Within MACE-MPA-0 (machine-learned potential), intermetallic CoPdMn (P-3m1, no. 164) (remark: not the ground state) is found to have an elastic stiffness coefficient c44 of 58.67 GPa, a Poisson's ratio (Hill) of 0.277, a polycrystalline longitudinal sound velocity of 4.722 km s⁻¹, a polycrystalline transverse sound velocity of 2.622 km s⁻¹ and an elastic Debye temperature θD of 365.1 K. Within PBE, Sr6CN2Te (P4/mmm, no. 123) (at 6 GPa) is found to have a volume per atom of 24.0 Å³/atom.